formula; system; theory; remark; relative potential energy (reference: substrate at rest, projectile far from the surface) [eV]
(100) surface of silicon, initially bare with p(2×2) buckled dimers, after addition of 13.5 fluorine atoms per square nanometer; one impact of a neutral 35 eV Ar atom, normal incidence, aimed 0.1 Å from the highest Si atom, on a line passing 1.30 Å from F 0.8 Å above the top and 1.50 Å from F 0.6 Å above the top, slab at 0 K, at the moment of greatest force on the projectile; r²SCAN; "not checked against measurements; one trajectory, not a mean"; 18.11
reconstructed F-terminated a-Al2O3 surface; one impact of a neutral 25 eV Ar atom, normal incidence, aimed 0.1 Å from the highest atom (F), path passing 0.07 Å from F 1.3 Å above the top and 0.98 Å from Al at the top, slab at 0 K, at peak force on the projectile; PBEsol on r2SCAN geometries; "not checked against measurements; one trajectory, not a mean; a learned potential made the glass"; 9.56
free monolayer of h-BN; one impact of a neutral 25 eV Xe atom, incident along the normal, on a line that passes 0.71 Å from B at the top and 0.73 Å from N at the top, slab at 0 K, at the moment of the greatest force on the projectile; r²SCAN; "not checked against measurements; one trajectory, not a mean"; 8.06
(101) face of low-cristobalite SiO2 carrying 4.9 Cl atoms per nm²; one impact of a neutral 25 eV Ar atom, normal incidence, aimed 0.1 Å from the highest Si atom, on a line passing 0.79 Å from an Cl 1.9 Å above the top and 0.10 Å from an Si at the top, slab at 0 K, at the moment of greatest force on the projectile; RPBE on r2SCAN geometries; "not checked against measurements; one trajectory, not a mean"; 10.78
clean Mo(110); one impact of a neutral 50 eV Ar atom, θ_i = 55° from the normal, impact parameters b_1 = 1.28 Å and b_2 = 1.59 Å (both top-layer Mo), T_s = 0 K, at F_max on the projectile; RPBE on r2SCAN geometries; "not checked against measurements; one trajectory, not a mean"; 12.98
bare MgO(100); one impact of a neutral 25 eV Ar atom, incident along the normal, aimed at a point 0.1 Å from the middle of the widest gap between the top atoms, on a line that passes 1.40 Å from O at the top and 1.45 Å from Mg at the top, slab at 0 K, at the moment of the greatest force on the projectile; RPBE on r2SCAN geometries; "not checked against measurements; one trajectory, not a mean"; 12.37
reconstructed clean β-Si3N4(0001); one impact of a neutral 50 eV Ar atom, off-normal angle 75°, line of incidence missing N at 0.5 Å below the top by 1.55 Å and Si at 0.9 Å below the top by 1.64 Å, substrate at 0 K, at the time of maximum projectile force; PBEsol on r2SCAN geometries; "not checked against measurements; one trajectory, not a mean"; 4.68